{"formula": "AsN2U2", "sg": "P-3m1, no. 164", "xc": "DFT (r2SCAN)", "net moment [μB per atom]": 0.6}
{"formula": "MgN2V", "sg": "R-3m, no. 166", "xc": "r²SCAN+D3(BJ)-ATM", "net moment [μB per atom]": 0.2}